Calculated properties

r2SCAN meta-GGA predicts that Sn3Ni2 (#167) has a d_NN(Ni–Sn) of 2.54 Å.

r2SCAN meta-GGA gives Rb4BeO3 (P-1) a formation energy from the elements of -1.64 eV per atom.